orthorhombic K2Al2Po3Te in Fmm2, orthorhombic; r2SCAN meta-GGA; average volume per atom 34.7 Å³ per atom
Ni2Ge in P63/mmc, +0.5% biaxial strain in the (11-20) plane; r2SCAN+rVV10; average volume per atom 11.4 Å³ per atom
orthorhombic Ti4CN3 in Cmmm, orthorhombic; r2SCAN meta-GGA; e-ph coupling constant 0.538; electronic mean free path at room temperature 5.205 nm
InGaSbN in P4/nmm; GAM; average volume per atom 23.3 Å³ per atom
YBaCuFeO5 in P4mm, +1% uniaxial strain along [001]; DFT (PBEsol) (remark: not the ground state); net spin moment 0.49 Bohr magnetons per atom
rhombohedral InGa7Sb8 in R3m, rhombohedral; r2SCAN meta-GGA (remark: without LO-TO splitting); highest Γ-point phonon frequency 228 cm-1
orthorhombic Lu2Pd2Si in Immm, orthorhombic; r2SCAN+SOC; heat of formation -0.90 eV/atom
Cu3Au-type Ni3Sn, biaxially strained by +3% in the (001) plane, cell otherwise fixed; PET-MAD-S 1.6 (machine-learned potential); lowest zone-center optical phonon frequency (negative if imaginary) 128.3 cm-1
beta-NbNO; DFT (PBEsol); elastic Debye temperature θD 665.7 K
orthorhombic PbSbNO2 in Ima2, orthorhombic; mBJ; calculated direct band gap 1.036 eV
monoclinic LiScI4 in P2/m, monoclinic; r2SCAN meta-GGA (remark: doubtful); orientationally averaged effective hole mass (harmonic average) 0.956 m0
trigonal Sc2ZrN3 in P-3m1, trigonal; WC; DOS within ~0.2 eV of EF 0.177 states/eV per atom
rhombohedral Te2P2Se in R-3m, rhombohedral; rev-vdW-DF2 (remark: doubtful: the gap is so narrow that the bands may be inverted); orientationally averaged effective hole mass (harmonic average) 0.185 m0
monoclinic Ca4PI5 in C2/m, monoclinic; DFT (PBEsol); first-shell ⟨d⟩ at the I site 3.160 Å
orthorhombic LaSc2In2N5 in Imm2, orthorhombic, same cell size and shape as YSc2In2N5; HISS+SOC; calculated direct band gap 2.377 eV
RbYTe2 in R3m; DFT (PBEsol) (remark: doubtful); orientationally averaged effective hole mass (harmonic average) 0.395 m0